| Compound | Symmetry | Case | Method | Remark | Result | expt. |
|---|---|---|---|---|---|---|
| Pt2AlIBr6 | P-1 | - | r²SCAN+D4 | - | heat of formation -0.61 eV/atom | - |
| RhI$_3$ | C2/m | - | r²SCAN+rVV10 | - | mass per unit volume 6.17 g/cm^3; energy above the lowest-energy combination of other phases -236 meV per atom; cohesive energy 2.90 eV/atom | density 6.4 g/cm³ (monoclinic, 298 K) |
| PdNiCl$_6$ | R$\bar{3}$ | - | r²SCAN+rVV10 | - | bulk modulus 48 GPa | - |
| ordered YBr$_{0.5}$Cl$_{2.5}$ | Pm | - | r²SCAN+rVV10 | - | mass per unit volume 3.70 g/cm^3; energy above the lowest-energy combination of other phases 9 meV per atom; cohesive energy 4.68 eV/atom | - |
| BiInCs$_2$ | I4$_1$cd | - | r2SCAN | - | heat of formation -0.42 eV/atom | - |
| Bi$_2$AgKO$_4$ | C2/m | - | r2SCAN | - | atomic volume 19.2 Å^3/atom | - |
| BiYTeSe$_2$ | R3m | - | r²SCAN+rVV10 | - | mass per unit volume 6.41 g/cm^3; energy above the lowest-energy combination of other phases 34 meV per atom; cohesive energy 4.19 eV/atom | - |
| Mn$_5$Pb$_2$Sr$_3$O$_{15}$ | P4/mmm | - | r²SCAN+U | - | heat of formation -2.12 eV/atom | - |
| LuSr$_2$SbO$_6$ | I4/m | - | r2SCAN | - | r2SCAN-calculated ε$_{inf}$ 3.76 | - |
| zinc-blende LiI | - | - | HSE06 | - | calculated minimum direct energy gap 5.47 eV | LiI (rock salt, Fm-3m): band gap 6.1 eV (mostly low-temperature values) |
| FeNa$_3$OCl$_4$ | P2$_1$/m | - | r²SCAN+U | - | calculated minimum direct energy gap 2.30 eV | - |
| LiFeWO4Cl | P21/m | - | r²SCAN+U | - | atomic volume 15.6 Å^3/atom | - |
| Mn$_9$O$_{10}$ | P2 | transition: Curie | PBE force theorem | - | spin-wave bandwidth (magnetic force theorem) 156 meV | - |
| Bi$_2$CoGd$_6$ | P$\bar{6}$2m | - | r2SCAN | - | mass per unit volume 9.17 g/cm^3; energy above the lowest-energy combination of other phases -8 meV per atom; cohesive energy 4.28 eV/atom; electronic density of states at the Fermi level N(E$_F$) 0.93 per eV per atom | - |
| Ta4MnNi | I422 | no spin | r2SCAN | - | mass per unit volume 14.86 g/cm^3; cohesive energy 6.68 eV/atom; electronic density of states at the Fermi level N(E$_F$) 0.97 per eV per atom | - |
| Yb$_3$SrO$_4$ | Pm$\bar{3}$m | - | r2SCAN | - | mass per unit volume 9.59 g/cm^3; energy above the lowest-energy combination of other phases 61 meV per atom; cohesive energy 5.47 eV/atom; electronic density of states at the Fermi level N(E$_F$) 0.40 per eV per atom | - |
| WHI2 | Cmcm | - | r²SCAN+U+rVV10 | - | mass per unit volume 6.34 g/cm^3; energy above the lowest-energy combination of other phases 135 meV per atom | - |
| double perovskite TaInBa$_2$O$_6$ | - | - | r²SCANh | - | calculated minimum direct energy gap 5.75 eV; calculated fundamental gap including spin–orbit effects 5.65 eV; mass per unit volume 7.78 g/cm^3; energy above the lowest-energy combination of other phases -75 meV per atom | - |
| BiYAg$_2$S$_4$ | R$\bar{3}$m | - | HSE06 | - | calculated E$_g$ 1.49 eV | - |
| Dy$_2$S$_3$ | R$\bar{3}$c | - | r2SCAN | 4f moments left out | magnetic moment 0.00 μB per atom | - |
| BaPoTeO$_6$ | P$\bar{6}$c2 | - | r2SCAN | - | atomic volume 17.2 Å^3/atom | - |
| monoclinic HoO$_2$H | - | - | r²SCAN+rVV10 | - | heat of formation -2.95 eV/atom | - |
| Al$_4$Ni$_9$Nb$_3$ | Pm$\bar{3}$m | - | PBE | - | magnetic moment 0.00 μB per atom | - |
| NiMnO$_4$H$_2$ | P$\bar{3}$m1 | - | r²SCAN+rVV10 | the magnetic order is undecided | largest local moment 2.98 Bohr magnetons; saturation magnetization 0.05 T; abs(P(E$_F$)) 56 %; energy change from FM to the most stable non-FM ordering -26 meV per magnetic atom | - |